DFT results

Within r2SCAN molecular dynamics, the recoil ejection of Si(NH2) from the surface of (0001)-oriented beta-Si3N4 with 6.0 NH2 plus 6.0 NH per nm² of surface (COM kick to Si(NH2) along the outward normal, E_recoil = 22.62 eV, 3 Si-N bonds to slab, group's Si at depth 2.27 Å from topmost atom, A_cell = 1.50 nm², T = 0 K, one run) is found to have a maximum attractive force on the departing Si(NH2) of 9.43 eV/Å, an upward displacement of the Si(NH2) at maximum restoring force of 1.16 Å, a polar angle of the Si(NH2) flight direction upon escape from the surface of 33 deg, a lateral kinetic energy of Si(NH2) as it clears the surface of 1.16 eV, a rotation-vibration kinetic energy of the Si(NH2) fragment as it breaks free of the surface of 0.83 eV and a slab KE as the Si(NH2) fragment clears the surface of 3.57 eV.